First-principles data

| compound | case | theory | remark | log10(k/s⁻¹) from the adsorbed state at 300 °C | log10(k/s⁻¹) from the adsorbed state at 400 °C |
|---|---|---|---|---|---|
| a-SiO$_2$ with 4.1 OH/nm² | reaction O-SiH2I* + H2O → O-SiH2(OH)* + HI (co-reactant's ligand exchange; following O-H* + SiH2I2 → O-SiH2I* + HI; the grafted Si is bonded to one O of the surface), 1.45 nm² cell | transition-state theory on HSE06-D3(BJ)//r²SCAN+rVV10 | r2SCAN+rVV10 missed its lab check on barriers; one patch of a glass that a learned potential made | 5.3 | 6.1 |